{"compound": "bare β-Ga2O3(010)", "system": "reaction GaCl3* + CO(g) → GaCl3(CO)* at a top Ga atom (originally bonded to 3 O), 1.37 nm² cell", "method": "rev-vdW-DF2//r2SCAN+rVV10", "remark": "not checked against measurements; a state may be metastable; the surface is metastable, as it has a lower form", "energy change on ligand uptake [eV]": 0.18}
{"compound": "In-Zn-O in the amorphous phase (In:Zn at. ratio 1:1)", "system": "In atom (bonded to 5 O; 3.88 Å from the defect) at an O vacancy holding one H (charge +1; as H on metal; the missing O was bonded to 2 In and 2 Zn; nearest metals Zn at 1.9 Å, In at 2.1 Å, Zn at 2.6 Å, In at 3.0 Å and In at 3.6 Å)", "method": "DFT (r2SCAN)", "remark": "such values missed their lab check, which had only other elements; a learned potential made the glass", "C_Q(¹¹⁵In) [MHz]": -102, "quadrupolar asymmetry parameter ηQ": 0.85}
{"compound": "reconstructed variant of OH-bearing amorphous Al2O3", "system": "recoil ejection of H2O from the surface, kick along the outward normal to the group H2O as a whole, which has 1 O-Al bond to the surface and whose O lies 1.98 Å below the highest atom, 1.11 nm² cell at 0 K, one trajectory after a recoil of 1.923 eV", "method": "r2SCAN molecular dynamics", "remark": "may be off, as the trajectory didn't conserve energy well; a learned potential made the glass", "sphere-integrated magnetic moment on the H2O fragment after 206.8 fs [μ_B]": 0.00}
{"compound": "amorphous indium gallium zinc oxide with an atomic ratio of In:Ga:Zn = 2:1:1", "system": "O atom (bonded to 3 In and 1 Ga; 3.38 Å from the defect) at an O vacancy holding one H (charge -1; as H on metal; the missing O was bonded to 3 In and 1 Zn; nearest metals Zn at 1.7 Å, In at 1.9 Å, In at 2.0 Å, In at 2.4 Å and Ga at 3.7 Å)", "method": "DFT (r2SCAN)", "remark": "such values missed their lab check; a learned potential made the glass; it may ionize in a larger cell; metals trap two of the electrons, and in HSE06 such forms are almost never as stable as charge +1", "¹⁷O NMR quadrupolar coupling parameter C_Q [MHz]": -2.09, "quadrupolar asymmetry parameter ηQ": 0.30}